Computed values

| crystal | symmetry | method | remark | magnetic moment per atom [μ_B/atom] | expt. |
|---|---|---|---|---|---|
| AgCrF3 | #15 | r2SCAN+U | - | 0.00 | - |
| Cs2HfF6 | P-3m1 | HSE06 | - | 0.00 | - |
| MgGe3O6 | #148 | r²SCAN | - | 0.00 | - |
| Cs3Sb7 | R3 | HSEsol | - | 0.00 | - |
| CrCl | #63 | r2SCAN+U | - | 0.00 | - |
| CeIr5 | #216 | r²SCAN | - | 0.00 | - |
| FeBrF | #8 | r2SCAN+rVV10 | - | 1.33 | - |
| Ba2CrO4 | #12 | r2SCAN+U | the magnetic order is undecided | 0.00 | - |
| Gd3CrS6 | C2/m | GGA-PBE | - | 0.40 | - |
| Li5Fe6P6 | #35 | GGA-PBEsol | - | 0.00 | - |
| GdPb3 | #221 | GGA-PBE | - | 0.00 | - |
| Fe7BC2 | #36 | GGA-PBE | - | 1.20 | - |
| Pb2ZnF6 | P-3m1 | HSE06 | - | 0.00 | - |
| V3Mn2 | #129 | r²SCAN | - | 0.00 | - |
| Mn2V4O13 | #2 | r2SCAN+U | - | 0.00 | - |
| RbNaIn2Te4 | #125 | r2SCAN+rVV10 | - | 0.00 | - |
| Na2TiWO4 | #51 | r²SCAN | - | 0.00 | - |
| Li2BaSb | #129 | r²SCAN | - | 0.00 | - |
| YMn2AsF4 | Pmm2 | r2SCAN+U | - | 0.00 | - |
| FeCr2S4 | #12 | r2SCAN+rVV10 | - | 0.00 | FeCr2S4 (spinel, Fd-3m): saturation moment per atom = 0.214 μB |
| NbBeB | #187 | GGA-PBE | - | 0.00 | - |
| Nb5Sb4 | I4/m | r²SCAN | - | 0.00 | - |
| Cs3Cu2O5 | #12 | r²SCAN | the magnetic order is undecided | 0.00 | - |
| TiRhAs | #189 | r2SCAN+rVV10 | - | 0.00 | - |